First-principles data

1. unsupported 6-cation-layer Hf0.5Zr0.5O2 (001) slab cleaved from the tetragonal P42/nmc phase, indexed on a 3.6 × 3.6 × 5.2 Å cell, Hf and Zr in alternate planes, with 2 NH3 taken up on each face per 26 Å² cell: r2SCAN+rVV10 (remark: not checked against measurements; the lowest empty level may be a vacuum state; it may have no barrier to the lower form; sensitive to the arrangement of H; only metastable; the k-mesh can miss a band edge) electron affinity averaged over both surfaces 0.55 eV, theoretical bandgap (counting any surface states) 3.84 eV
2. m-ZrO2 (110) slab in vacuum (P21/c, 8 cation layers), at +3% biaxial strain, bare: r2SCAN+rVV10 (remark: not checked against measurements; the k-mesh can miss a band edge) electron affinity E_vac − EC (bulk EC, avg. of both faces) 1.91 eV